First-principles data

An H atom (neighbours In at 1.74 Å (which has 5 O); nearest O at 2.88 and 2.96 Å) at interstitial H (charge -1; as H on metal; nearest metals In at 1.7 Å, In at 3.1 Å, In at 3.3 Å, Ga at 3.6 Å and Zn at 3.7 Å) in amorphous mixed oxide of indium, gallium and zinc in the atomic proportions 3:1:2 was studied in LAK on r2SCAN geometries (remark: such values missed their lab check, which had only other elements; a learned potential made the glass; usually not the lowest form at this charge), where its ²H quadrupole coupling C_Q (eQV_zz/h) equals 0.059 MHz and its quadrupolar asymmetry equals 0.04.
The reaction O-H* + Ru(EtCp)2 → O-Ru(EtCp)* + EtCpH (Ru(EtCp)2 = bis(ethylcyclopentadienyl)ruthenium) at a full inhibitor layer of 2,2,6,6-tetramethyl-3,5-heptanedione (enol) (bound by Hthd + OH* → C11H19O2* + H2O; 1.4 per nm²) on amorphous SiO2 with 4.1 OH/nm² (lateral cell area 1.45 nm², under 10 Pa of gas) was studied in transition-state theory on r2SCAN+rVV10 (remark: not checked against measurements; one patch of a glass that a learned potential made; the reference layer relaxed to a lower form; the slab has a lower form; with estimated vibrations), where its log10 of the first-order rate constant for desorption of the gaseous product in s⁻¹ at 250 °C equals 5.2 and its log10 of the reaction probability per surface collision at 250 °C equals -31.9.
the gas-phase dissociation VCl3(NHMe) → VCl3 + NHMe was studied in PBE0-D3(BJ)//ωB97X-D3(BJ) (remark: not checked against measurements), where its D_0 equals 2.77 eV.
Within DFT-PBEsol, the band of the umbrella of SiH3 bonded to Si (one mode per cell) at the reacting site after the step Si2H6(g) → Si2H5* + H* (at two bonded surface atoms (bare Ge and bare Ge)) on otherwise hydrogen-terminated Si(110) surface (slab model with a cell area of 1.3 nm²) (remark: not checked against measurements; the product may have lower forms; rough, from few k-points) is found to have an IR band intensity per simulation cell (sum over both field directions parallel to the surface) of 300 km/mol.
Within PBEsol + Boltzmann transport with a constant relaxation time, β-TiCu4 (relaxed using the r2SCAN functional, b the shortest axis and c the longest) (remark: the same calculation in r2SCAN missed its lab check on Hall coefficients for a constant mean free path; a component's sign depends on the scattering that is assumed) is found to have an ordinary Hall coefficient for B ∥ a and ω_cτ ≪ 1 at 295 K (R_H < 0 for electrons) of -5.12 ×10⁻¹⁰ m³/C, an ordinary R_H at 295 K (H ∥ b, low-field limit, negative if electron-like) of -1.30 ×10⁻¹⁰ m³/C, an initial slope dρ_H/dB of the ordinary Hall resistivity at 295 K for B ∥ c (negative if electron-like) of -2.15 ×10⁻¹⁰ m³/C and a directionally averaged low-field Hall coefficient R_0 at T = 295 K of -2.86 ×10⁻¹⁰ m³/C.
Within r2SCAN+rVV10, Pb-doped anatase TiO2 with 1 Pb substituting for Ti and 1 oxygen vacancy per 8 formula units (most stable configuration found, cell and ions fully relaxed, Cm symmetry) (remark: not checked against measurements; the anatase cell is partly reconstructed) is found to have a VBM O fraction of 0.69, a VBM Pb fraction of 0.24, a VBM Ti fraction of 0.07 and a titanium character of the conduction-band-edge states of 0.97.
Within DFT-r2SCAN, a Ga atom (bonded to 4 O; 3.18 Å from the defect) at interstitial H (charge -1; as a hydroxyl; nearest metals In at 2.6 Å, In at 2.7 Å, In at 2.9 Å, In at 2.9 Å and Ga at 3.2 Å) in amorphous mixed oxide of indium, gallium and zinc in the atomic proportions 3:2:1 (remark: such values missed their lab check; a learned potential made the glass; it may ionize in a larger cell; metals trap two of the electrons, and in HSE06 such forms are almost never as stable as charge +1) is found to have a NQCC C_Q for Ga-71 of 20.5 MHz and a quadrupolar asymmetry of 0.74.
the gas-phase dissociative electron attachment e⁻ + TiCp(OMe)2 → Ti(OMe)2⁻ + Cp was studied in PBE0-D3(BJ)//ωB97X-D3(BJ) (remark: not checked against measurements), where its 0 K thermochemical threshold energy equals 3.58 eV.
the second transition state in the aqueous oxidation of the Si-Sn bond of Si(OH)3-SnH3 (a cluster model of SiGeSn) by H2O2 (3 further explicit waters, etchant at 1 mol/L, multistep oxidation; at this point: Si-Sn breaks and H transfer) was studied in B3LYP-D4/C-PCM, where its distance between the central Si and the leaving Sn equals 2.834 Å and its unsigned wavenumber of the imaginary mode equals 457 cm-1.
Within a mean-field microkinetic model on optB88-vdW//rev-vdW-DF2 (worse than guessing on published processes), thermal ALD of NbSi2 on Si-terminated NbSi2(10-12) from NbCp(CO)4, then SiH4 (doses: 10 Pa for 2 s then 100 Pa for 10 s, with 5 s purges) (remark: this model missed its lab check; the model has no sink for the precursor's carbon, so any that stays limits growth; saturation is unsure, as dense layers rebuild the surface; no growth of NbSi2, with solid SiC favoured; that may be false, as this functional puts deposition too far uphill) is found to have a net areal density of Nb atoms added per cycle at 400 °C of 0.00 atoms/nm² and a net areal density of Si atoms added per cycle at 400 °C of 0.00 atoms/nm².
Within transition-state theory on optB88-vdW//r2SCAN+rVV10, the reaction MoO2(acac)2 → C10H13MoO6* + H* (by C-H scission; MoO2(acac)2 = bis(acetylacetonato)dioxomolybdenum) at a full inhibitor layer of aniline (bound by aniline → C6H6N* + ½ H2; 2.6 per nm²) on bare Mo(110) (1.54 nm² cell, gas at 10 Pa) (remark: not checked against measurements; with estimated vibrations) is found to have a log10(k/s⁻¹) from the adsorbed state at 250 °C of -3.8.
wurtzite Al0.67Sc0.33N with substitutional Mg on 18.8% of cations, charge-compensated by N vacancies on 6.25% of the N sublattice (relaxed lattice parameters and positions (zero stress), one Al23Sc16Mg9N45 SQS, no configurational averaging) was studied in r2SCAN+rVV10 (remark: not checked against measurements), where its lattice parameter a equals 3.364 Å and its unit-cell dimension along the c axis equals 4.949 Å.
A C atom occupying a N lattice site in β-Si3N4 (P63/m) (N site type: 3 × Si at mean 1.73 Å, spin polarization 1 μB at q = 0 and 0 μB at q = -1, metastable minimum used for q = -1) was studied in HISS, where its ΔQ (0/-1) equals 0.97 amu^½ Å and its maximum ionic displacement between the 0 and -1 charge states equals 0.10 Å.
Within transition-state theory on rev-vdW-DF2//r2SCAN+rVV10, 1,2,4-triazole adsorbed on amorphous Al2O3 with 7.2 OH/nm² (lateral cell area 1.11 nm², under 10 Pa of gas) (remark: not checked against measurements; includes a surface proton's move; one patch of a glass that a learned potential made; the slab has a lower form) is found to have a log10 θ_mol,eq (fractional, non-reactive) at 250 °C of -0.6.
Within ωB97M-V/SMD//B3LYP-D4, the first transition state in the aqueous cleavage of the Si-O bond of Si(OH)3-OH by HF with H3O⁺ (3 further explicit waters, etchant at 1 mol/L, its parts already together, associative path; at this point: Si-F forms and 3 H transfers) is found to have a bond order (Wiberg) of the Si–O linkage to the departing fragment of 0.61, an IAO partial charge of the central Si of 1.92 e, an intrinsic atomic orbital (IAO) charge of the departing oxygen of -0.87 e and a Wiberg bond index (WBI) for the incipient Si–F bond of 0.23.
An O atom (bonded to 2 In and 2 Ga; 2.71 Å from the defect) at an O vacancy (charge 0; the missing O was bonded to 1 In and 2 Ga; nearest metals Ga at 2.0 Å, In at 2.1 Å, Ga at 2.3 Å, In at 2.4 Å and In at 3.2 Å) in amorphous In-Ga oxide (In:Ga = 2:1) was studied in LAK on r2SCAN geometries (remark: such values missed their lab check; a learned potential made the glass), where its ¹⁷O quadrupole coupling C_Q (eQV_zz/h) equals 3.53 MHz.
Within r2SCAN with semicore states, an O atom (bonded to 1 In, 1 Ga and 1 Zn at 1.80 to 2.12 Å) in a-InGaZnO4 (low density, 5.24 g/cc) (pristine structure from quench run 5) (remark: such values missed their lab check; a learned potential made the glass) is found to have a ¹⁷O quadrupole coupling C_Q (eQV_zz/h) of 5.56 MHz.
Within DFT-HSE06, the Al_Ti substitution in the TiN(001)/amorphous HfO2/TiN(001) sandwich containing 5.2 extra O per nm² (interface 1, 0.9 Å from the electrode's outermost plane, site bonded to 5 N and 1 O, 8.6×10¹³ /cm²) (remark: one site in one model; the defect moves or rebonds away from this site; includes another atom's leaving its site; includes a wider rearrangement of the stack; a hybrid's energy for a metal is a doubtful reference; not checked against measurements) is found to have an E_f(E_F = electrode Fermi level) vs. fcc Al and hcp Ti of 0.81 eV.
A surface Ru atom (bonded to H and 9 Ru, and to Si of the adsorbate; 1.2 Å below the adsorbate-free surface's top heavy atom) beside reacted SiH2Cl2 (split into ClHSi (on O and Ru), H (on Ru) and Cl (on Ru)) on Ru(0001)-p(2×2)-O (θ = 1/4, hcp sites) (at a coverage of 0.99/nm²) was studied in PBEsol ΔSCF on r2SCAN+rVV10 geometries (remark: its lab check passed, but had no case like this; other products may be lower), where its binding energy of the Ru 3d5/2 photoemission line (zero at the Fermi level, calibrated using one measured line) equals 279.73 eV and its Ru 3d5/2 core-level shift with respect to the substrate line equals -0.27 eV.
The reaction 1/2 I2(g) → I(surface) on initially bare RuAl(110), after adsorbing 8.0 I per nm² (1.00 nm² cell) was studied in r2SCAN+rVV10 (remark: this method missed its lab check; r2SCAN+rVV10's magnetism here may be an artefact), where its average reaction energy from zero to this coverage equals -1.87 eV and its ΔE_r averaged over the coverage interval starting at 4.0 nm⁻² and ending at this coverage equals -1.37 eV.
HCl-induced Si–H bond breaking in the silicon model cluster SiH(SiH3)2–H in water (with 3 extra waters treated explicitly, 1 mol L⁻¹ preassembled etchant, direct pathway involving no adduct) was studied in LC-ωPBE-D3(BJ)/SMD//B3LYP-D4 (remark: this method missed its lab check; the change with temperature is unreliable), where its lg(k/s⁻¹) per bond from Eyring theory at 80 °C and c(preassociated etchant) = 1 mol/L equals -3.9.
Within r2SCAN on r2SCAN+rVV10 geometries, the reaction Si-O + H2 → Si-H + H-O of one molecule with one Si-O bond in porous organosilicate glass (SiCOH) with a CH3:Si ratio of 2:3 (Si27C18O45H54 model) (scission of a representative 1.62 Å bond, with 3 O and 1 C around the attacked silicon and 2 Si subtending 139° at the leaving oxygen) (remark: barely checked against measurements; the glass is a bond-switching model; probably about 0.2 eV too low, to judge by coupled cluster on molecules) is found to have a TS energy (relative to the isolated molecule and bare glass) of 2.85 eV and an energy barrier relative to the most stable pre-reaction complex at the bond of 2.87 eV.
Within RPBE//rev-vdW-DF2, SiH3Br(ads) → SiH3(ads) + Br(ads) on TiSi2(111) (C54 phase, Si termination, Si precoverage 17.6 nm⁻²) (periodic surface cell of 1.36 square nanometres) (remark: the layer has a lower arrangement that the search missed; the surface itself rearranges; counts from the reactant's rearranged layer; the search may have missed a lower arrangement of the layer) is found to have an apparent activation barrier, referenced to the gas-phase reactant of 0.78 eV.
Within r2SCAN+rVV10 with HSE06 band edges, a Hf atom occupying a Mo lattice site in alpha-MoTe2 (under the most favourable growth conditions for the dopant, Δμ_Hf = -2.87 eV and Δμ_Mo = -0.85 eV relative to the elemental phases) (remark: not checked against measurements) is found to have a defect formation energy ΔH_D,q (q = 0, E_F = E_V) of 1.22 eV, a defect formation energy ΔH_D,q (q = -1, E_F = E_V) of 1.63 eV, a defect formation energy ΔH_D,q (q = -2, E_F = E_V) of 2.33 eV and an E_form (E_F at midgap) of 1.04 eV.